According to HSE06 + one-dimensional multiphonon theory, the Au<sub>Ti</sub> defect in rutile titanium dioxide (spin magnetic moments of 0 and 1 μB in charge states +1 and 0, respectively) (remark: one charge is never the lowest (negative U); depends on the cell's size; the host also self-traps holes; a lower state was found; other routes probably dominate; depends on where the coupling is taken; such values missed their lab check badly, and real capture can be far faster) has a direct multiphonon capture cross-section at 300 K (hole capture at charge 0) of 7e-23 cm², a direct multiphonon capture cross-section at 150 K (hole capture at charge 0) of 6.2e-23 cm², a direct multiphonon capture cross-section at 450 K (hole capture at charge 0) of 9.3e-23 cm², a direct multiphonon capture coefficient at 300 K (hole capture at charge 0) of 5.1e-16 cm³/s and an activation energy of the capture cross-section near 300 K (hole capture at charge 0) of 0.01 eV.
At the r²SCAN+rVV10 level, one Ar atom in amorphous-phase Y<sub>2</sub>O<sub>3</sub> (at rest in the deepest energy well of a single cell, centered 2.04 Å from the closest atom of the undisturbed matrix, with a closest contact of 2.91 Å between Ar and O) (remark: a learned potential made the glass; bonds of the glass change) shows a harmonic wavenumber of the guest with the glass held still (highest mode) of 150 cm-1, a harmonic wavenumber of the guest with the glass held still (2nd highest mode) of 140 cm-1 and a harmonic wavenumber of the guest with the glass held still (3rd highest mode) of 110 cm-1.
At the DFT (r2SCAN) level, a Zn atom (bonded to 4 O; 2.46 Å from the defect) at an O vacancy holding two H (charge +2; as one H on metal and a hydroxyl; the missing O was bonded to 3 In and 1 Zn; nearest metals In at 2.1 Å, In at 2.1 Å, Zn at 2.5 Å, In at 2.6 Å and Zn at 3.2 Å) in amorphous In-Ga-Zn oxide (In:Ga:Zn = 2:1:3) (remark: not checked against measurements; a learned potential made the glass; without the cell's charged background, about 0.2 eV higher per unit of positive charge; with the core hole its sign may differ) shows an initial-state Zn 1s binding-energy shift (relative to its element's mean in the defect-free film) of 0.09 eV and an initial-state Zn 1s binding-energy shift (relative to the same atom without the defect) of 0.29 eV.
At the DFT (r2SCAN) level, the F<sub>O</sub>–v<sub>Al</sub> complex in rhombohedral LAO (lowest-energy configuration for each charge state) (remark: rough, as the host's stress is far from linear; not checked against measurements) shows a relaxation volume (charge -2, Fermi level at the valence band top) of 6.6 Å³, a relaxation volume (charge -2, Fermi level at the conduction band bottom) of 8.5 Å³, a slope of the formation energy with tensile biaxial strain in the (001) plane (charge -2, Fermi level at the valence band top) of -129 meV/%, a slope of the formation energy with tensile strain under uniaxial stress along [100] (charge -2, Fermi level at the valence band top, minimum over orientations) of -42 meV/% and a slope of the formation energy with tensile strain under uniaxial stress along [100] (charge -2, Fermi level at the valence band top, maximum over orientations) of -19 meV/%.
At the ωB97M-V/C-PCM//B3LYP-D4 level, Si–N bond cleavage in Si(NH<sub>2</sub>)<sub>3</sub>-N(CH<sub>3</sub>)SiH<sub>3</sub> (a cluster model of SiCN) by HF together with H<sub>3</sub>O⁺ in aqueous solution (microsolvated by 3 additional H2O, c(preassociated etchant) = 1 mol/L, associative path) (remark: this method missed its lab check; in ωB97M-V/SMD it lies below a neighboring minimum, so is no barrier from that side) shows a Gibbs energy of the fifth transition state relative to the separated reactants (H transfer, 25 °C) of -122.2 kJ/mol.
According to PBEsol with a finer k-mesh on r²SCAN+rVV10 geometries, an orthorhombic (Pca2_1) Hf<sub>0.5</sub>Zr<sub>0.5</sub>O<sub>2</sub>(001) ferroelectric capacitor with Ti-terminated TiN(111) electrodes at zero bias (8 cation planes thick, ordered alloy, rock-salt TiN strained to fit the film, abrupt single-domain model, polarization counted from cubic fluorite, with Sc in place of all the outermost cations and 1/2 O removed for each outermost cation at its top interface, polarized toward the top interface) (remark: the same calculation in HSE06 missed its lab check; a band edge may be pinned at the Fermi level; electrons in the film probably pin an interface's barrier; the film became distorted at an interface) has an electron barrier (interface that the polarization points away from) of 0.69 eV, an electron barrier (interface that the polarization points toward) of 0.32 eV, a hole barrier (interface that the polarization points away from) of 3.34 eV and a hole barrier (interface that the polarization points toward) of 3.71 eV.
According to DFT (r2SCAN), an O atom (bonded to 4 In; 3.39 Å from the defect) at an O vacancy (charge 0; the missing O was bonded to 3 In; nearest metals In at 1.7 Å, In at 1.9 Å, In at 2.0 Å, In at 3.6 Å and Zn at 3.7 Å) in non-crystalline In–Ga–Zn oxide with [In]:[Ga]:[Zn] = 3:1:1 (remark: not checked against measurements; a learned potential made the glass; with the core hole its sign may differ) has an initial-state O 1s binding-energy shift (relative to its element's mean in the defect-free film) of 0.16 eV and an initial-state O 1s binding-energy shift (relative to the same atom without the defect) of 0.08 eV.
According to HISS, O interstitial in 3:2:1 (In:Ga:Zn) amorphous In-Ga-Zn oxide (at a site where it rests at charge 0 as a peroxide ion, with O bonded to Ga at 1.89 Å, Ga at 2.06 Å, and O bonded to Ga at 2.08 Å, In at 2.15 Å, In at 2.34 Å) (remark: a learned potential made the glass; not checked against measurements, and a related check on crystals missed; one site in one model) has a transition level below conduction band (0/-2) of 1.34 eV.
According to LAK ΔSCF on r²SCAN geometries, a Ga atom (neighbours O at 1.81, 1.81, 1.82 and 2.00 Å; nearest metal Ga at 2.76 Å; 2.07 Å from the defect) at an O vacancy (charge +2; the missing O was bonded to 2 Ga and 1 Zn; nearest metals Ga at 2.1 Å, Zn at 2.1 Å, Ga at 2.5 Å, Zn at 2.8 Å and Ga at 3.1 Å) in amorphous Ga-Zn mixed oxide with a molar Ga-to-Zn ratio of 2:1 (remark: not checked against measurements; a learned potential made the glass; includes a lasting rearrangement of the glass; without the cell's charged background, about 0.2 eV higher per unit of positive charge) has a core-level Ga 2p binding-energy shift (relative to its element's mean in the defect-free film) of 0.43 eV.
At the optB88-vdW//rev-vdW-DF2 level, Al(CH<sub>3</sub>)<sub>2</sub>Cl on Al/Co-terminated CoAl(110) with 6.6 preadsorbed CH<sub>3</sub> per nm² (in-plane cell area 0.91 nm²) (remark: the same calculation in rev-vdW-DF2 missed its lab check on clean surfaces; the layer rearranges into a higher form than its reference, and a lower one may exist; an adsorbed state may be short-lived) shows an adsorption energy (negative if bound) of -0.52 eV.
According to HSE06 ΔSCF on r²SCAN geometries, the Zn<sub>Cu</sub>–v<sub>O</sub> complex in cuprite (copper(I) oxide) (charge +1, atom: Zn with 1 O at 1.93 Å and 3 Cu at 2.46 to 2.48 Å, part of the defect) (remark: such values missed their lab check, which had only other elements) has a core-level Zn 2p binding-energy shift (relative to Zn on Cu's site at charge +1) of -0.34 eV.
At the TASK level, an O vacancy with added NH near the interface of monoclinic HfO2(001) on amorphous SiO2 (2.0 Å into the amorphous SiO2 from interface 1) (remark: one site in one model; a metastable level in HSE06; the same calculation in HSE06 missed its lab check) shows a transition level above valence band of monoclinic HfO2 (+3/+2) of 1.78 eV and a transition level above valence band of monoclinic HfO2 (+2/+1) of 0.74 eV.
At the PBEsol on HSE06 geometries level, N on O's site next to Zn on Ga's site in beta-Ga2O3 [C2/m] (charge +2, spin 1, on the Ga site with 4 O at a mean 1.84 Å and the O site with 3 Ga at a mean 1.91 Å, about C1 symmetry, nucleus: Zn with 3 O at 1.85 to 1.91 Å and 1 N at 2.20 Å, part of the defect, 2.2 Å from the atom with the most spin) (remark: the ground state is unsure; the isotropic part lacks core polarization) shows an isotropic ⁶⁷Zn hyperfine coupling a of -3.15 MHz and an axial ⁶⁷Zn hyperfine coupling b (A∥ = a + 2b) of 3.26 MHz.
At the DFT (r2SCAN) level, an O atom (bonded to 2 Ga and 1 Zn; 2.84 Å from the defect) at an O vacancy holding one H (charge +1; as H on metal; the missing O was bonded to 2 Ga and 1 Zn; nearest metals Ga at 2.1 Å, Zn at 2.3 Å, Ga at 2.4 Å, Ga at 3.0 Å and Zn at 3.2 Å) in amorphous Ga-Zn mixed oxide with a molar Ga-to-Zn ratio of 1:2 (remark: such values missed their lab check; a learned potential made the glass; includes a lasting rearrangement of the glass) shows a quadrupole coupling C_Q of ¹⁷O of 4.20 MHz and a field-gradient asymmetry η of 0.30.
At the r²SCAN+rVV10//rev-vdW-DF2 level, AlH(N(CH<sub>3</sub>)<sub>3</sub>) on NiAl(100) terminated by aluminum (remark: the same calculation in rev-vdW-DF2 missed its lab check) shows a formation energy (against Al(s), CH4(g), NH3(g) and H2(g)) of 0.88 eV.
According to r²SCAN+rVV10, a short-circuited metal-insulator-metal stack (metal: Pt(111), insulator: wurtzite AlN(0001)) (8 cation planes thick, fcc Pt strained to fit the film, abrupt single-domain model, with 1 N removed and 1 O added for each outermost cation at its top interface, polarized away from the top interface) (remark: not checked against measurements; an electrode reconstructed) has an out-of-plane electric field in the film (negative if it opposes the polarization) of 4.0 MV/cm.
At the LAK on r²SCAN geometries level, SiGe (F-43m) with a substitutional beryllium concentration of 1.5×10²¹ cm⁻³ (6.25% of the silicon sublattice) (ordered alloy, neutral dopants in a periodic supercell, undoped r2SCAN lattice parameters, without SOC) (remark: not checked against measurements) shows a shift of the valence band edge on doping (aligned at the host's cores) of 0.315 eV, a spectral weight kept by the valence band edge of 93 %, a share of the valence band edge on Be of 5.0 %, a shift of the conduction band edge on doping (aligned at the host's cores) of 0.182 eV, a spectral weight kept by the conduction band edge of 98 % and a share of the conduction band edge on Be of 1.0 %.
According to r²SCAN+rVV10, the etch step (*N)3Si(NH2) + HF(g) → (*N)2SiF(NH2) + *NH (HF breaking the Si-N back bond, with a neighbouring group of the surface as the proton's relay) on a-Si<sub>3</sub>N<sub>4</sub> with 4.3 NH<sub>2</sub>/nm² and 4.3 NH/nm² (Si site with initial Si-N bond lengths of 1.72, 1.75, 1.77 and 1.77 Å, cleavage of the 1.77 Å bond, 1.16 nm² surface cell) (remark: this method missed its lab check on barriers; a barrierless path may exist; a higher saddle may lie on the way; its edge-sharing tetrahedra may be unusually reactive; one patch of a glass that a learned potential made; one site of one small amorphous model; the saddle covers only a later part of the step; the surface is metastable, as it has a lower form) has an activation barrier (from the adsorbed state) of 2.10 eV and a transition-state energy (relative to the separated reactants) of 1.09 eV.
According to DFT (r2SCAN), an In atom (bonded to 5 O and 1 H; to 5 O without the defect; 2.00 Å from the defect) at an O vacancy with one H 4.1 Å away (charge +1; as H on metal; the missing O was bonded to 4 In; the metals nearest to the vacant site are In at 2.2 Å, In at 2.3 Å, In at 2.5 Å, In at 2.7 Å and Zn at 2.9 Å) in amorphous In-Zn oxide (In:Zn = 5:1) (remark: not checked against measurements; a learned potential made the glass; without the cell's charged background, about 0.2 eV higher per unit of positive charge; with the core hole its sign may differ) has an initial-state In 1s binding-energy shift (relative to its element's mean in the defect-free film) of 0.08 eV and an initial-state In 1s binding-energy shift (relative to the same atom without the defect) of -0.04 eV.
At the RPBE//r²SCAN+rVV10 level, the reaction O(surface) + H2S(g) → S(surface) + H2O(g) on Al<sub>2</sub>O<sub>3</sub> (amorphous, initially bare) after O → S substitution at 0.9 nm⁻² (surface area of 1.11 nm² per cell) (remark: not checked against measurements; one patch of a glass that a learned potential made) shows a mean reaction energy (from zero up to this coverage) of 0.19 eV.
According to rev-vdW-DF2, HCOOH* → HCOO* + H* on Mo(110) precovered with 2.7 N(CH<sub>3</sub>)<sub>2</sub>/nm² (in-plane cell area 1.12 nm²) (remark: not checked against measurements) has a reaction energy (each species adsorbed separately) of -1.42 eV.
According to harmonic transition-state theory on r²SCAN+rVV10//rev-vdW-DF2, Rh(Me-amd)(CO)<sub>2</sub>* → Rh(CH<sub>3</sub>NC(CH<sub>3</sub>)NCH<sub>2</sub>)(CO)<sub>2</sub>* + H* over Rh(111) at 10.2 preadsorbed O per nm² (1.57 nm² cell, Me-amd: N,N'-dimethylacetamidinate) (remark: the same calculation in rev-vdW-DF2 missed its lab check on clean surfaces' barriers; any barrier to entering the layer is left out; the slab's lower magnetic state isn't used; may be too fast, as any rise to the separated fragments isn't counted) has a log10 of the reaction probability per collision from the gas (300 °C, if the layer doesn't block it) of 0.0.
At the HISS level, N on Si's site with added H near the interface of SiO2 on Si(001) (model 3) (0.8 Å into the amorphous SiO2 from interface 1) (remark: one site in one model; includes a wider rearrangement of the stack; its rebonding leaves an atom further out short of a bond; not checked against measurements) shows a binding energy (positive if bound) relative to a free H atom (charge 0 before and after) of 3.19 eV, a binding energy (positive if bound) relative to a free H atom (charge -1 before and after) of 2.81 eV, a binding energy (positive if bound) relative to a free H atom (Fermi level at the VBM of Si) of 2.68 eV, a binding energy (positive if bound) relative to a free H atom (Fermi level at mid-gap of Si) of 3.19 eV and a binding energy (positive if bound) relative to a free H atom (Fermi level at the CBM of Si) of 3.03 eV.
According to transition-state theory on HSE06-D3(BJ)//r²SCAN+rVV10, the reaction O-Mn(C5H5)* + H2O + H2O → O-Mn(OH)* + CpH + H2O (co-reactant's ligand exchange; following O-H* + MnCp2 → O-Mn(C5H5)* + CpH; the grafted Mn is bonded to one O and one OH of the surface) on α-cristobalite SiO<sub>2</sub>(101) surface with a single-silanol density of 4.9 nm⁻² (A = 1.63 nm² per surface cell) (remark: r2SCAN+rVV10 missed its lab check on barriers; a higher saddle may lie on the way; a second program differs on some of this step's energies; the products lie above the transition state; the reference surface isn't in its lowest form; the reference surface relaxed to a lower form) has a log10 of the rate constant of crossing the barrier in s⁻¹ (from the adsorbed state, 100 °C) of -3.7, a log10 of the rate constant of crossing the barrier in s⁻¹ (from the adsorbed state, 200 °C) of -0.3, a log10 of the rate constant of crossing the barrier in s⁻¹ (from the adsorbed state, 300 °C) of 2.0 and a log10 of the rate constant of crossing the barrier in s⁻¹ (from the adsorbed state, 400 °C) of 3.5.